Calculated properties

crystal  space group  theory  result
CdZn₂S₂Te  P3m1, no. 156  LDA  bulk modulus K 65 GPa
AgCu₂  I4/mcm, no. 140  PET-MAD-S 1.6 (machine-learned potential)  lowest optical phonon frequency at Γ (imaginary shown as negative) -60.37 1/cm